Calculated properties

formula & case & method & remark & Hf 4f7/2 BE (vs. E$_{vac}$ of the adsorbate-free surface, one-point calibration to experiment) [eV] \\
\hline
hydroxylated monoclinic HfO$_{2}$(-111) surface (2.3 terminal OH/nm², 2.3 bridging OH/nm²) & Hf atom (in C9H23HfN3; bonded to 3 N, and to 2 O of the surface) of the adsorbed product of the step O-Hf(NEtMe)3* + O → O-Hf(NEtMe)2(NMeCHMe)* + OH (earlier: Hf(NEtMe)4 binds at O-H and loses NEtMe as HNEtMe), coverage 0.76 per nm² & PBEsol ΔSCF on r2SCAN+rVV10 geometries & its lab check passed, but had no case like this; its calibration, in a metal, may not carry over; the product may have lower forms; less sure for a transition metal in a compound & 20.04 \\